Relaxed structures from a DFT study of the gas-phase ligand exchange Ni(dmap)2 + Si2H6 → NiH(dmap) + CH3N(CH3)CH2CH(CH3)OSiH2SiH3; dmap: 1-dimethylamino-2-propoxide

They can include metastable forms and fragments. Learned potentials proposed many of the starting structures.

The products' complex (10 C, 30 H, 2 N, 1 Ni, 2 O and 2 Si atoms, singlet), relaxed in ωB97X-D3(BJ):
47
pbc="F F F"
Ni 0.538 -0.227 0.766
C -0.315 1.91 -3.277
H 0.451 2.512 -3.791
H -1.007 2.588 -2.754
H -0.883 1.351 -4.035
C 0.321 0.948 -2.278
H 1.026 0.289 -2.82
O -0.696 0.158 -1.668
C 1.068 1.724 -1.199
H 0.333 2.291 -0.612
H 1.767 2.427 -1.693
N 1.826 0.895 -0.234
C 2.915 0.165 -0.904
H 3.486 -0.393 -0.152
H 2.514 -0.559 -1.618
H 3.587 0.872 -1.426
C 2.429 1.8 0.771
H 1.623 2.334 1.288
H 2.99 1.2 1.5
H 3.121 2.509 0.28
C -2.616 2.054 1.427
H -2.708 1.872 0.343
H -2.33 3.107 1.574
H -3.598 1.891 1.902
C -1.534 1.142 2.008
H -1.477 1.355 3.102
O -0.305 1.353 1.4
C -1.927 -0.329 1.835
H -2.339 -0.478 0.825
H -2.68 -0.668 2.573
N -0.709 -1.171 1.924
C -0.127 -1.122 3.279
H 0.159 -0.092 3.519
H -0.854 -1.492 4.026
H 0.77 -1.755 3.302
C -1.034 -2.564 1.59
H -1.78 -2.966 2.3
H -1.445 -2.614 0.575
H -0.123 -3.173 1.628
Si 0.544 -3.017 -2.031
H 0.231 -3.972 -3.14
H 0.501 -3.793 -0.77
H 1.92 -2.52 -2.284
Si -1.084 -1.348 -2.215
H 1.192 -1.485 0.304
H -2.31 -1.74 -1.474
H -1.433 -1.269 -3.666
